Crystal & System & Theory & Remark & Elastic constant C11 [GPa] & Elastic constant C12 [GPa] & Elastic constant C13 [GPa] & Elastic constant C33 [GPa] & Elastic constant C44 [GPa] \\
\hline
Be and Hf co-doped wurtzite AlN (16.7% and 16.7% of cation sites, respectively) & unstressed single-domain crystal, disorder represented by a single Al32Be8Hf8N48 quasirandom cell & GGA-PBEsol & not checked against measurements & 301 & 140 & 129 & 247 & 101 \\